At the r2SCAN+rVV10 level, triclinic H3AsO4 (space group P1, No. 1) (without spin polarization) shows a density ρ of 3.22 g cm⁻³ and a cohesive energy of 3.82 eV atom⁻¹.
According to PBE, tetragonal MnNi2Pt (space group P4/mmm, No. 123) has a density ρ of 12.01 g cm⁻³, an energy above the lowest-energy combination of other phases of 13 meV atom⁻¹, a cohesive energy of 4.96 eV atom⁻¹ and a Fermi-level density of states of 0.77 per eV per atom.
At the r2SCAN+rVV10 level, HgNO3 (space group P-1) shows a density ρ of 5.71 g cm⁻³ and a cohesive energy of 3.15 eV atom⁻¹.
At the r2SCAN level, triclinic CsRbNb2O6 (space group P-1, No. 2) shows a density ρ of 4.56 g cm⁻³ and a cohesive energy of 5.85 eV atom⁻¹.
At the PBE level, tetragonal EuIrSi3 (space group I4mm, No. 107) shows a density ρ of 8.00 g cm⁻³, an energy above the lowest-energy combination of other phases of -54 meV atom⁻¹, a cohesive energy of 5.33 eV atom⁻¹ and a Fermi-level density of states of 0.52 per eV per atom.
At the r2SCAN+D4 level, LaTeI (space group Pnma) shows a density ρ of 5.59 g cm⁻³.
According to r2SCAN, KOsO3 (space group Pm-3m) has a density ρ of 7.81 g cm⁻³ and a cohesive energy of 4.93 eV atom⁻¹.
At the r2SCAN+rVV10 level, cubic Li3CuS2 (space group Pn-3m, No. 224) shows a density ρ of 2.84 g cm⁻³, an energy above the lowest-energy combination of other phases of 30 meV atom⁻¹ and a cohesive energy of 3.68 eV atom⁻¹.
According to r2SCAN+rVV10, YCuOSe (space group P4mm) has a density ρ of 6.28 g cm⁻³, an energy above the lowest-energy combination of other phases of 34 meV atom⁻¹ and a cohesive energy of 5.70 eV atom⁻¹.
According to r2SCAN+U, monoclinic RbCr2F6 (space group C2/c, No. 15) has a density ρ of 3.60 g cm⁻³.
According to PBE, triclinic Ca2Zr5O12 (space group P-1, No. 2) has a density ρ of 4.91 g cm⁻³, an energy above the lowest-energy combination of other phases of 17 meV atom⁻¹ and a cohesive energy of 7.14 eV atom⁻¹.
According to r2SCAN+rVV10, orthorhombic ordered BaSb0.5As0.5 (space group P212121, No. 19) has a density ρ of 4.96 g cm⁻³ and a cohesive energy of 3.81 eV atom⁻¹.
According to r2SCAN+U, delafossite CuFeO2 (space group R-3m, No. 166) has a density ρ of 5.50 g cm⁻³ and an energy above the lowest-energy combination of other phases of 8 meV atom⁻¹. As measured, it has a density of 5.41 g/cm³ (delafossite, natural mineral).
According to r2SCAN+U, cubic UN2 (space group Fm-3m, No. 225) (without spin polarization) has a density ρ of 12.08 g cm⁻³. In the lab, UN2 (cubic, Fm-3m) shows a density of 11.73 g/cm³ (theoretical (full) density).
At the r2SCAN level, orthorhombic BaYCuS3 (space group Cmcm, No. 63) shows a density ρ of 4.61 g cm⁻³, an energy above the lowest-energy combination of other phases of -59 meV atom⁻¹ and a cohesive energy of 5.14 eV atom⁻¹.
At the r2SCAN level, monoclinic MnSb2Se4 (space group C2/m, No. 12) shows a density ρ of 5.31 g cm⁻³, an energy above the lowest-energy combination of other phases of -4 meV atom⁻¹ and a cohesive energy of 3.11 eV atom⁻¹.